{"compound": "tetragonal CoFe₃Ti₆Zn₂", "space_group": "I4mm, #107", "method": "PET-OMat-S (machine-learned potential)", "Debye characteristic temperature from elastic data [K]": 427.5}
{"compound": "monoclinic GeO₆V₂", "space_group": "C2/m, #12", "system": "(1 0 0) surface, 6.9 Å thick layer", "method": "GGA-PBEsol", "N(E) within ~0.2 eV of EF [states/eV per atom]": 0.485, "spin polarization P close to the Fermi level [%]": 99.88, "largest single-site spin moment (m_max) [μB]": 0.821}
{"compound": "rhombohedral In₃Te₄", "space_group": "R3̄m, #166", "system": "substitutional Sb on the In site (Sb_In) (site 1 of 2), substitution level 1/12", "method": "optPBE-vdW", "N(E) within ~0.4 eV of EF [states/eV per atom]": 0.323}
{"compound": "tetragonal Hf₂MgNi₂", "space_group": "P4/mbm, #127", "system": "(1 0 0) surface, 3.6 Å thick layer", "method": "rMS-RPBEl", "N(E) within ~0.2 eV of EF [states/eV per atom]": 0.829}
{"compound": "orthorhombic HfO₈Ta₃", "space_group": "Pmmm, #47", "method": "r²SCAN", "D_calc [g/cc]": 9.814, "nearest-neighbor distance averaged over all atoms [Å]": 2.026, "a-axis length [Å]": 2.997, "b [Å]": 6.884, "unit-cell parameter c [Å]": 6.967, "average distance between Ta and its 6 nearest neighbours [Å]": 2.058}
{"compound": "NbMo4SSe9", "system": "sheet", "method": "r²SCAN", "N(E) within ~0.4 eV of EF [states/eV per atom]": 0.382}
{"compound": "rhombohedral Ag₂Cr₃S₈Ta", "space_group": "R3̄m, #166", "system": "neutral Cr-site vacancy (V_Cr), 28-site supercell", "method": "r²SCAN", "remark": "doubtful: the moment doesn't fit the electron count, so bands are partly filled on this k-mesh", "net spin magnetisation per cell [μB]": 12.17, "largest single-site spin moment (m_max) [μB]": 2.910}
{"compound": "monoclinic Ga₂In₃Sn₂", "space_group": "C2/m, #12", "system": "(1 0 0) surface, 5.1 Å thick layer", "method": "r2SCAN+SOC", "N(E) within ~0.2 eV of EF [states/eV per atom]": 0.515}
{"compound": "YZrMo4", "space_group": "F-43m", "method": "r2SCAN+D3(BJ)-ATM", "N(E) within ~0.4 eV of EF [states/eV per atom]": 0.855}
{"compound": "MgCd2Zn3O6", "space_group": "Pm", "system": "Hg substituting for Cd (site 1 of 2), 1 in 4", "method": "HSE", "calculated widest band gap in the vicinity of the Fermi level [eV]": 1.538, "calculated energy of the lowest unoccupied state relative to the highest occupied state [eV]": 1.538}
{"compound": "orthorhombic Ga₂InP₃", "space_group": "Pmn2₁, #31", "method": "LAK", "calculated widest band gap in the vicinity of the Fermi level [eV]": 2.047, "calculated energy of the lowest unoccupied state relative to the highest occupied state [eV]": 2.047}
{"compound": "Ni6Zn2Ge", "system": "(10-10) film, about 12 Å thick (on the ordered crystal's own axes), with Pd for the outermost Ni", "method": "r²SCAN", "N(E) within ~0.2 eV of EF [states/eV per atom]": 0.664}
{"compound": "tetragonal BrCa₂FeO₃", "space_group": "P4/nmm, #129", "method": "r2SCAN+rVV10", "remark": "not the ground state; doubtful: differences from other cells or methods may come from unequal k-meshes, smearings or other settings", "spin polarization P close to the Fermi level [%]": -55.00}
{"compound": "SrYAgSe3", "space_group": "P21/m", "method": "HSE", "calculated lowest direct band-gap energy E_dir [eV]": 1.746, "harmonic mean of the directional hole effective masses [m_0]": 0.588}
{"compound": "monoclinic CoMn₂Pd₈", "space_group": "C2/m, #12", "method": "MACE-MPA-0 (machine-learned potential)", "bulk modulus K [GPa]": 147}
{"compound": "trigonal Hf₃S₇TeZr", "space_group": "P3m1, #156", "system": "substitutional Y on the Zr site (Y_Zr), substitution level 1/4", "method": "DFT-LDA", "remark": "doubtful: it includes the strain energy of another functional's geometry", "substitutional energy [eV]": -0.22}
{"compound": "hexagonal C₂HfTa₃", "space_group": "P6₃/mmc, #194", "system": "neutral O in an interstitial position (Oᵢ), 48 atoms per supercell, pure elements as reference", "method": "vdW-DF", "remark": "doubtful: it includes the strain energy of another functional's geometry", "energy of formation [eV]": -4.52}
{"compound": "tetragonal C₂CaCoFe", "space_group": "I4̄m2, #119", "system": "substitutional Cd on the Ca site (Cd_Ca), substitution level 1/5", "method": "TM", "N(E) within ~0.4 eV of EF [states/eV per atom]": 0.410}
{"compound": "monoclinic IrO₄Ta", "space_group": "C2/m, #12", "system": "neutral antisite Ir on the Ta sublattice (Ir_Ta), 48-site supercell", "method": "DFT-LDA", "remark": "doubtful: the moment doesn't fit the electron count, so bands are partly filled on this k-mesh", "net spin magnetisation per cell [μB]": 0.654, "largest single-site spin moment (m_max) [μB]": 0.210}
{"compound": "tetragonal AlAu₂Mn", "space_group": "P4/mmm, #123", "system": "neutral Mn-site vacancy (V_Mn), 32-site supercell", "method": "HSE", "remark": "not the ground state", "N(E) within ~0.4 eV of EF [states/eV per atom]": 0.300, "spin polarization P close to the Fermi level [%]": -21.14, "net spin magnetisation per cell [μB]": 31.14, "largest single-site spin moment (m_max) [μB]": 4.484}
{"compound": "Rb2CdO2", "space_group": "Pbcn", "system": "(001) surface, 9.4 Å film", "method": "PBEsol+D3", "remark": "doubtful: it includes the strain energy of another functional's geometry", "specific surface energy [J/m2]": 0.65}
{"compound": "monoclinic As₄Ca₃Zn₂", "space_group": "C2/m, #12", "system": "substitutional In on the Zn site (In_Zn), substitution level 1/8", "method": "r2SCAN+D3(BJ)+SOC", "remark": "doubtful: it includes the strain energy of another functional's geometry", "substitutional energy [eV]": 0.41}
{"compound": "orthorhombic Ca₃OS₅", "space_group": "Imm2, #44", "method": "MACE-MPA-0 (machine-learned potential)", "polycrystalline shear modulus in the Voigt-Reuss-Hill approximation [GPa]": 13.95, "VRH Young's modulus [GPa]": 37.79, "max. Γ phonon freq. (computed cell) [cm^-1]": 706.3, "ν (Hill average)": 0.355, "aggregate compressional wave velocity VP [km/s]": 5.102, "transverse sound velocity vt of the polycrystalline aggregate [km/s]": 2.418}
{"compound": "Fe4Co4Ni5", "space_group": "I4/m", "method": "PET-OMat-S (machine-learned potential)", "bulk modulus K [GPa]": 184}
{"compound": "monoclinic NiPS", "space_group": "P2₁/c, #14", "system": "(0 1 0) surface, 10.9 Å thick layer", "method": "MACE-MPA-0 (machine-learned potential)", "specific surface energy [J/m2]": 0.47}
{"compound": "rhombohedral AlV₇", "space_group": "R3̄m, #166", "system": "substitutional Zn on the Al site (Zn_Al), substitution level 1/4", "method": "DFT-LDA", "remark": "doubtful: it includes the strain energy of another functional's geometry", "substitutional energy [eV]": 0.53}
{"compound": "HfTi3Cu2", "space_group": "P4mm", "system": "(110) surface, 8.4 Å film", "method": "r2SCAN+SOC", "calculated Eg [eV]": 0.00}
{"compound": "Bi2Pt2O7", "space_group": "Fd-3m", "system": "Cr substituting for Pt, 1 in 8", "method": "DD-PBE0", "calculated widest band gap in the vicinity of the Fermi level [eV]": 1.275, "calculated energy of the lowest unoccupied state relative to the highest occupied state [eV]": 0.000, "net spin magnetisation per cell [μB]": 2, "largest single-site spin moment (m_max) [μB]": 2.534}
{"compound": "GePtRu₃Si₃", "system": "(110) surface slab, about 11 Å thick, with vanadium in place of the outermost silicon", "method": "r²SCAN", "N(E) within ~0.2 eV of EF [states/eV per atom]": 0.485, "spin polarization P close to the Fermi level [%]": 24.56, "largest single-site spin moment (m_max) [μB]": 1.681}
{"compound": "CsCl-type CuPd", "system": "substitutional Ir on the Pd site (Ir_Pd), substitution level 1/16", "method": "r²SCAN", "remark": "doubtful: the average over energy may be far from the value at the Fermi level itself, and can even change the other way", "N(E) within ~0.4 eV of EF [states/eV per atom]": 1.016}
{"compound": "tetragonal Al₄BaPt₄", "space_group": "I4/m, #87", "method": "PET-MAD-S 1.6 (machine-learned potential)", "polycrystalline shear modulus in the Voigt-Reuss-Hill approximation [GPa]": 42.75, "VRH Young's modulus [GPa]": 113.6, "second-order elastic constant C11 [GPa]": 144.6, "second-order elastic constant C12 [GPa]": 98.69, "second-order elastic constant C13 [GPa]": 66.56, "second-order elastic constant C33 [GPa]": 254.4}
{"compound": "Mg5Bi", "space_group": "R32", "system": "(10-10) surface, 8.0 Å film", "method": "HSE03", "N(E) within ~0.2 eV of EF [states/eV per atom]": 0.377}